Computed values

tetragonal Pt2Co in I4_1/amd; r²SCAN; magnetic moment per atom: 0.94 Bohr magnetons per atom
orthorhombic Pd2Cr2WMo3N2 in Fmmm; OFR2; magnetic moment per atom: 0.24 Bohr magnetons per atom
tetragonal NiCo2Fe2 in I4mm; PBEsol; magnetic moment per atom: 1.72 Bohr magnetons per atom
tetragonal Co3Rh in P4/mmm; PBEsol; magnetic moment per atom: 1.38 Bohr magnetons per atom
rhombohedral VZr3Te8 in R-3m, two-dimensional (2D) nanosheet, 2 layers; r2SCAN+D3(BJ) (remark: doubtful: the cells may be in different spin or electronic states, so their differences needn't come from the stated change); magnetic moment per atom: 0.14 Bohr magnetons per atom
CoCr3, (001) slab, about 8 Å thick ({110} on the underlying cubic axes); LDA (remark: doubtful); magnetic moment per atom: 0.43 Bohr magnetons per atom
monoclinic Ni2La2O5 in C2/c; r²SCAN; magnetic moment per atom: 0.22 Bohr magnetons per atom
tetragonal Zn3CoTi4 (110) surface in P4/mmm, 6.4 Å film; PBEsol; magnetic moment per atom: 0.23 Bohr magnetons per atom
MnSn in P6/mmm; optB86b-vdW; magnetic moment per atom: 1.12 Bohr magnetons per atom
orthorhombic Ni6Pt5Mn (010) surface in Cmmm, 5.6 Å film; PBEsol; magnetic moment per atom: 0.63 Bohr magnetons per atom
CoPtF6 in R-3; PBEsol; magnetic moment per atom: 0.38 Bohr magnetons per atom
cubic CoRuMgGe (110) surface in F-43m, 6.3 Å film; HSE06 (remark: doubtful: the cells may be in different spin or electronic states, so their differences needn't come from the stated change); magnetic moment per atom: 0.37 Bohr magnetons per atom
Al3Cr, (0001) slab, about 9 Å thick; r²SCAN; magnetic moment per atom: 0.78 Bohr magnetons per atom
tetragonal Pt8Co (110) surface in I4/mmm, 11.7 Å film; PBEsol; magnetic moment per atom: 0.43 Bohr magnetons per atom
tetragonal Fe2YGeP (100) surface in I4mm, 3.9 Å film; PBEsol+SOC; magnetic moment per atom: 0.40 Bohr magnetons per atom
DyS in Fm-3m, (110) surface, 3.9 Å film; r2SCAN+SOC (remark: not the ground state); magnetic moment per atom: 2.20 Bohr magnetons per atom
tetragonal Pt3Co2 in I4/mmm; r²SCAN; magnetic moment per atom: 1.05 Bohr magnetons per atom
monoclinic V2ZrHfS8 in C2/m, two-dimensional (2D) nanosheet, 2 layers; LDA; magnetic moment per atom: 0.17 Bohr magnetons per atom
triclinic Ni6Ir2Mn (001) surface in P-1, 21.6 Å film; PBEsol (remark: not the ground state); magnetic moment per atom: 0.40 Bohr magnetons per atom
trigonal Al2Ir3Mn (10-10) surface in P-3m1, 3.7 Å film; HSE06; magnetic moment per atom: 0.76 Bohr magnetons per atom
IrSr2O3, (100) slab, about 7 Å thick (on the ordered crystal's own axes), with Rh for the outermost Ir; HSE06; magnetic moment per atom: 0.10 Bohr magnetons per atom
cubic Co2NbMg (110) surface in Fm-3m, 4.2 Å film; HSE06; magnetic moment per atom: 0.31 Bohr magnetons per atom
monoclinic GaMnPdBa in Cm; TASK; magnetic moment per atom: 1.04 Bohr magnetons per atom
trigonal BiRhBaO6 in P312; r²SCAN; magnetic moment per atom: 0.22 Bohr magnetons per atom
hexagonal PbAgSm in P6_3mc; PBEsol; magnetic moment per atom: 1.91 Bohr magnetons per atom
orthorhombic VWNb2S8 in Pmm2; SOGGA (remark: doubtful); magnetic moment per atom: 0.12 Bohr magnetons per atom
monoclinic Ni2Pt3Co in C2/m; LDA; magnetic moment per atom: 0.67 Bohr magnetons per atom
Ni2Pt, (010) slab, about 11 Å thick, with Pd for the outermost Ni; HSE06 (remark: doubtful: the cells may be in different spin or electronic states, so their differences needn't come from the stated change); magnetic moment per atom: 0.68 Bohr magnetons per atom
orthorhombic NiCo2Rb2S4 in Fmmm; HSE12s; magnetic moment per atom: 0.22 Bohr magnetons per atom
tetragonal PdPtCo2 in P4/nmm; PBEsol; magnetic moment per atom: 1.08 Bohr magnetons per atom
rhombohedral Ni9LuYMg in R3m; optB88-vdW (remark: doubtful); magnetic moment per atom: 0.11 Bohr magnetons per atom
Mn3Fe3Ni4 in P4/mmm, (110) surface, 5.2 Å film; PBEsol; magnetic moment per atom: 2.15 Bohr magnetons per atom